DFT results

[HISS] NbMo₄ (space group R-3m) (remark: without LO-TO splitting): highest zone-center phonon frequency = 263 cm⁻¹